Computed values

We ran r2SCAN meta-GGA on Ta10MoW (#12) ((001)-plane biaxial strain: +1.5%) (remark: without LO-TO splitting) and found that its top zone-centre optical mode is 204 cm-1.
When PbCdSTe (#8) is calculated with PET-MAD-S 1.6 (machine-learned potential), the mean atomic volume is 27.2 Å3/atom.
We ran optB88-vdW on CaIr2C2 (#70) and found that its mean atomic volume is 14.3 Å3/atom.
When SbTeO (#139) is calculated with r2SCAN+D3(BJ)-ATM, the formation energy from the elements is -0.56 eV/atom.
When WPtCd (#129) ((001)-plane biaxial strain: -1.5%) is calculated with MACE-MPA-0 (machine-learned potential), the strain energy is 7.358 meV per atom and the direction-averaged in-plane stress σip (positive for tension) is -4.789 GPa.
When InAlO3 (R3m) is calculated with PBEsol+D3(BJ), the formation energy from the elements is -2.40 eV/atom.
When V2ZnPd5 (I4/mmm) is calculated with r2SCAN meta-GGA, the net spin moment is 0.56 μ_B/atom.
We ran GFN1-xTB (tight binding) on Nb8Hf (I4/mmm) and found that its G_VRH is 35.35 GPa, its Hill-averaged Young's modulus is 93.78 GPa, its C11 is 127.7 GPa, its C12 is 71.45 GPa, its C13 is 70.94 GPa and its C33 is 129.2 GPa.
When InSbS3 (#12) ((100)-plane biaxial strain: +0.5%) is calculated with rVV10, the mean atomic volume is 25.5 Å3/atom.
We ran optB86b-vdW on Hg2Mg4SeTe5 (#156) (-1.6% [11-20] uniaxial strain) and found that its calculated electronic band gap is 0.00 eV.
When Cd5ZnSeS3Te2 (#8) ((010) plane strained biaxially by -3%, remaining dimensions unchanged) is calculated with HSE06 hybrid DFT, the calculated electronic band gap is 1.62 eV.
When PbGe4 (#160) (using the SnGe4 cell parameters) is calculated with AM05, the calculated electronic band gap is 0.00 eV.
When InGa2Al2P5 (#119) (using the InGa2Al2As5 cell parameters) is calculated with HSE06 hybrid DFT, the calculated electronic band gap is 1.77 eV.
We ran rMS-RPBEl on Ti3NbW2Al2 (#107) and found that its mean atomic volume is 16.3 Å3/atom.
When palmierite-type Ba3Nb2O8 (#166) ((0001)-plane biaxial strain: -1.6%) is calculated with HISS, the calculated lowest direct bandgap is 7.057 eV.
When RbNa2AgSO (#31) is calculated with r2SCAN+D3(BJ) (remark: doubtful: it includes the strain energy of another functional's geometry), the formation energy from the elements is -1.06 eV/atom.